Simulation summary

- CsBaBr3 (space group Cmcm): r2SCAN formation energy from the elements -2.30 eV/atom
- Lu(CN2)Cl (space group Cmmm): PBE formation energy from the elements -1.14 eV/atom
- Fe4Co3Al (space group R-3m): r2SCAN formation energy from the elements -0.23 eV/atom
- Tl2SnF6 (space group Fm-3m): r2SCAN+rVV10 formation energy from the elements -2.45 eV/atom
- TiGa (space group I41/amd): r2SCAN formation energy from the elements -0.49 eV/atom
- NbOsB (space group P-62m): r2SCAN formation energy from the elements -0.58 eV/atom
- Sc2PtB (space group R-3m): r2SCAN formation energy from the elements -0.46 eV/atom
- PbSb2O6-type strontium metaantimonate (space group P-31m): HSE06 formation energy from the elements -1.93 eV/atom
- TiInSn (space group Pbam), no spin: r2SCAN formation energy from the elements -0.15 eV/atom
- K2MgCdBr6 (space group P21/c): r2SCAN formation energy from the elements -1.64 eV/atom
- MgMn2Fe3O8 (space group Cm): r2SCAN+U formation energy from the elements -2.00 eV/atom
- Na5Nb2Se8I5 (space group P1): r2SCAN+rVV10 formation energy from the elements -0.97 eV/atom